According to DFT-r2SCAN, ZrMn6Ga2Sn4 [P6/mmm, #191] has a largest atomic moment of 3.63 μB, a magnetisation of 1.02 T, a size of the spin polarisation at Fermi level of 35 % and a lead of parallel spins over the best other order of 14 meV per magnetic atom.
At the DFT-r2SCAN level, KAlSi3O8 [P-1, #2] shows a volume of 14 Å³/atom.